Q: What does HSE06 give for TiAu4(100) surface (#87) (film thickness 6.5 Å)?
A: The work function is 4.9 eV.